We ran PBEsol on HSE06 geometries on Te on O's site in wurtzite ZnO in P63mc (charge +1, spin 1/2, about C1 symmetry, nucleus: Zn with 3 O at 1.94 to 1.95 Å and 1 Te at 2.64 Å, 2.64 Å from the atom with the most spin) and found that its quadrupole coupling eQVzz/h of ⁶⁷Zn is 34.0 MHz and its net spin on the atom (in its Voronoi cell) is 0.056 electrons.